Simulation summary

When Si-O scission by OH⁻(aq) in SiF3-OGa(OH)2(H2O) (Ga silicate cluster) (3 additional explicit water molecules, 1 M etchant, associative mechanism) is calculated with ωB97M-V/C-PCM//B3LYP-D4 (remark: this method missed its lab check; the vibrations don't confirm a saddle; the metal has fewer neighbors than in many solids, so may react far more easily than its film; the metal may hold too few waters; forms with a further bridge, which can be much lower, were left out), the maximum Gibbs energy rise from the reactants or any minimum to a later transition state at 25 °C is 34.4 kJ/mol and the common logarithm of the transition-state theory (TST) rate per bond per second in 1 molar etchant at 25 °C is 6.8.

When an In atom (with a share of the trapped electrons; neighbours O at 2.09, 2.12 and 2.16 Å; nearest metal Zn at 3.31 Å; 3.99 Å from the defect) at interstitial H (charge -1; as a hydroxyl; nearest metals Zn at 2.1 Å, Zn at 2.4 Å, In at 2.7 Å, In at 2.8 Å and In at 2.9 Å) in amorphous oxide of In and Zn in the atomic ratio 2:1 is calculated with LAK on r²SCAN geometries (remark: such values missed their lab check, which had only other elements; a learned potential made the glass; it may ionize in a larger cell; metals trap two of the electrons, and in HSE06 such forms are almost never as stable as charge +1), the C_Q(¹¹⁵In) is 155 MHz and the EFG tensor asymmetry is 0.51.

We ran RPBE//rev-vdW-DF2 on SiH4(ads) → SiH3(ads) + H(ads) on Si-terminated PtSi(011), axes b < a < c, at an Pt precoverage of 17.7 nm⁻² (1.58 nm² of surface per periodic cell) (remark: an adsorbed state may be short-lived; it may split as it lands; the saddle has no imaginary mode on a rigid slab; the reactant is unbound in this method, so this means little) and found that its activation energy from the adsorbed reactant is 0.14 eV.

When an O vacancy near the Al2O3-on-Si(001) interface after N addition to the defect (0.2 Å into the amorphous Al2O3 from interface 1, the upper (001) face of silicon against Al2O3) is calculated with HSE06 (remark: one site in one model), the total spin magnetisation in charge state -1 is 0.00 μB, the closest-neighbor bond length of the N atom, to Si, charge state -1 is 1.690 Å and the IAO charge of the N atom, charge state -1 is -1.14 e.